Si (001) (2×1 phase, H-capped elsewhere), band of the antisymmetric Si-H stretch of SiH3 bonded to Si (one mode per cell) at the reacting site after the step Si2H6(g) → SiH3* + SiH3* (at neighbouring atoms of two dimers in one row (bare Si and bare Ge)), 2.4 nm² cell; rev-vdW-DF2 (remark: the product may have lower forms); mean bond length ⟨r⟩ of the stretching bonds: 1.497 Å
SiO2 (amorphous, surface OH: 4.1 nm⁻²), band of the Si-O stretch of OH bonded to Si (mixed with the motion of the slab's own bonds; symmetric Si-O stretch of OH bonded to Si; the lower in wavenumber of 2 such; one mode per cell) at the reacting site after the step O-H* + SiMe3Cl → O-SiMe3* + HCl, 1.5 nm² cell; r2SCAN+rVV10 (remark: one small patch, and a learned potential made the glass; the product may have lower forms); mean bond length ⟨r⟩ of the stretching bonds: 1.630 Å; Cartesian force constant of the bonded pair projected onto the bond axis: 26.1 eV/Å²; portion of the band attributable to the stated motion: 28 %